Computed values

| compound | symmetry | case | method | remark | result |
|---|---|---|---|---|---|
| NaCaIrH6 | F-43m, no. 216 | neutral hydrogen vacancy, 72-atom supercell | N12 | - | net spin moment of the cell 0.960 μB; largest spin moment on one atom 0.310 μB |
| HfSnPt2S8 | Cm, no. 8 | - | r2SCAN+rVV10 | - | calculated widest gap near the Fermi level 1.073 eV; calculated gap between filled and empty levels 1.073 eV |
| La8SbPTe6 | C2/m | - | PET-MAD-S 1.6 (machine-learned potential) | - | shear modulus (Hill average) 26.97 GPa; Young's modulus (Hill average) 69.72 GPa; highest zone-centre vibration of the computed cell 217.1 cm⁻¹; energy of mixing from La4PTe3 and La4SbTe3 in the R-3m structure 2.455 meV/atom; Poisson's ratio (Hill average) 0.293; longitudinal speed of sound in a polycrystal 3.810 km/s |
| Li2CaBr4 | C2/m, no. 12 | (110) surface plane, slab thickness = 8.1 Å | r2SCAN+D3(BJ) | - | ionization energy 7.33 eV |
| Cd3HgSeTe3 | P1, no. 1 | silver dopant on a cadmium site (site 3 of 3), 1 out of 12 | r2SCAN | - | calculated widest gap near the Fermi level 0.314 eV; calculated gap between filled and empty levels 0.000 eV |
| InGaSeTe | P6_3mc, no. 186 | 2D form, 1-layer-thick film | LDA | doubtful: it includes the strain energy of another functional's geometry | formation energy -0.33 eV/atom |
| Ti4AuIn3 | P4/mmm, no. 123 | (110) surface plane, slab thickness = 4.2 Å | PBEsol | - | calculated band gap 0.00 eV |
| Hf2InTe4 | P2/m, no. 10 | tantalum dopant on a hafnium site (site 1 of 2), 1 out of 8 | HSE06 | doubtful: it includes the strain energy of another functional's geometry | substitution energy 1.88 eV |